Calculated properties

| Crystal | Space group | Case | Theory | Remark | Result |
|---|---|---|---|---|---|
| oxidation of the Ge–Si bond in the SiGe cluster model GeH3-SiH3 by H2SO5 in aqueous solution | - | extra explicit H2O: 3, etchant: 1 M and preassociated, oxidation: single-step | r2SCAN-D4/SMD//B3LYP-D4 | this method missed its lab check; another saddle is lower in this method; ωB97M-V's barriers for Ge and SiGe are far above those from measured etch rates | effective activation Gibbs energy at 25 °C (maximum rise above the lowest preceding minimum, reactants included) 87.9 kJ/mol; common logarithm of the transition-state theory (TST) rate per bond per second with 1 molar pre-associated etchant at 25 °C -2.6 |
| zinc blende Si0.5Ge0.5 | F-43m, cubic | Mn_i, ordered alloy, q = +2, S = 5/2, near-Td | DFT-HSE06 | - | net spin magnetization summed over all Ge sites 0.40 electrons; net spin magnetization summed over all Mn sites 4.27 electrons; net spin magnetization summed over all Si sites 0.33 electrons |
| bcc Mo bicrystal with Rh at its Σ3 (110) twist boundary | - | solute concentration at the boundary of 1 atom/0.84 nm² | RPBE | only its sign in r2SCAN was checked against measurements | Δ(2γ_int) per solute atom in the Rice-Wang model, solute at its most stable site on either fracture surface (negative = embrittling) -0.46 eV |
| gaseous ReH3 | - | name: rhenium trihydride | G0W0@ωB97X-D3(BJ)//ωB97X-D3(BJ) | not checked against measurements; a ground state's spin is unsure | EB of occupied level 1 (numbered from the HOMO, degenerate levels grouped) 8.9 eV; EB of occupied level 2 (numbered from the HOMO, degenerate levels grouped) 10.5 eV; EB of occupied level 3 (numbered from the HOMO, degenerate levels grouped) 10.6 eV; EB of occupied level 4 (numbered from the HOMO, degenerate levels grouped) 10.7 eV; EB of occupied level 5 (numbered from the HOMO, degenerate levels grouped) 10.8 eV; EB of occupied level 6 (numbered from the HOMO, degenerate levels grouped) 11.6 eV |